Q: What does LDA give for polar o-HfO<sub>2</sub> co-doped on the cation sublattice with Y (6.25%) and P (6.25%) (mechanically free, single Hf<sub>28</sub>Y<sub>2</sub>P<sub>2</sub>O<sub>64</sub> SQS, monodomain, long axis as 1, polarization as 3, sign of P taken from the fluorite reference) (remark: not checked against measurements)?
A: The elastic tensor component C<sub>11</sub> is 314 GPa, the elastic tensor component C<sub>22</sub> is 334 GPa, the elastic tensor component C<sub>33</sub> is 359 GPa, the elastic tensor component C<sub>23</sub> is 119 GPa, the elastic tensor component C<sub>13</sub> is 122 GPa and the elastic tensor component C<sub>12</sub> is 127 GPa.

Q: What does r²SCAN give for AlN (wurtzite), Sr content 25% and Sn content 25% of cation sites (fully relaxed, single Al<sub>24</sub>Sr<sub>12</sub>Sn<sub>12</sub>N<sub>48</sub> SQS, single domain) (remark: not checked against measurements; the gap is narrow, which makes responses unsure)?
A: The elastic tensor component C<sub>11</sub> is 185 GPa, the elastic tensor component C<sub>12</sub> is 92 GPa, the elastic tensor component C<sub>13</sub> is 79 GPa, the elastic tensor component C<sub>33</sub> is 204 GPa and the elastic tensor component C<sub>44</sub> is 57 GPa.

Q: What does PBEsol give for lanthanum-doped Hf<sub>0.25</sub>Zr<sub>0.75</sub>O<sub>2</sub> in the polar Pca2_1 phase, La on 6.25% of cation sites with compensating V_O on 1.56% of O sites (mechanically free, single Zr<sub>23</sub>Hf<sub>7</sub>La<sub>2</sub>O<sub>63</sub> SQS, monodomain, long axis as 1, polarization as 3, sign of P taken from the fluorite reference) (remark: not checked against measurements)?
A: The elastic tensor component C<sub>11</sub> is 338 GPa, the elastic tensor component C<sub>22</sub> is 346 GPa, the elastic tensor component C<sub>33</sub> is 346 GPa, the elastic tensor component C<sub>23</sub> is 120 GPa, the elastic tensor component C<sub>13</sub> is 109 GPa and the elastic tensor component C<sub>12</sub> is 135 GPa.

Q: What does r2SCAN+rVV10 give for Al<sub>0.67</sub>Sc<sub>0.33</sub>N (wurtzite), Mg content 2.08% and Si content 2.08% of cation sites (fully relaxed, single Al<sub>30</sub>Sc<sub>16</sub>SiMgN<sub>48</sub> SQS, single domain) (remark: not checked against measurements)?
A: The elastic tensor component C<sub>11</sub> is 310 GPa, the elastic tensor component C<sub>12</sub> is 149 GPa, the elastic tensor component C<sub>13</sub> is 133 GPa, the elastic tensor component C<sub>33</sub> is 208 GPa and the elastic tensor component C<sub>44</sub> is 101 GPa.

Q: What does r²SCAN give for polar orthorhombic (Pca21) HfO2 with Al on 12.5% of the cation sites and Mo on 6.25% of the cation sites (stress-free, one quasi-random Hf26Al4Mo2O64 cell, single domain, axis 1 the long one and 3 along the polarization as counted from fluorite) (remark: not checked against measurements)?
A: The elastic tensor component C<sub>11</sub> is 176 GPa, the elastic tensor component C<sub>22</sub> is 352 GPa, the elastic tensor component C<sub>33</sub> is 362 GPa, the elastic tensor component C<sub>23</sub> is 116 GPa, the elastic tensor component C<sub>13</sub> is 38 GPa and the elastic tensor component C<sub>12</sub> is 84 GPa.

Task: estimate the PBEsol result for polar o-HfO<sub>2</sub> co-doped on the cation sublattice with Ga (9.38%) and V (9.38%) (mechanically free, single Hf<sub>26</sub>Ga<sub>3</sub>V<sub>3</sub>O<sub>64</sub> SQS, monodomain, long axis as 1, polarization as 3, sign of P taken from the fluorite reference) (remark: not checked against measurements).
Answer: elastic tensor component C<sub>11</sub> 236 GPa, elastic tensor component C<sub>22</sub> 340 GPa, elastic tensor component C<sub>33</sub> 347 GPa, elastic tensor component C<sub>23</sub> 124 GPa, elastic tensor component C<sub>13</sub> 71 GPa and elastic tensor component C<sub>12</sub> 95 GPa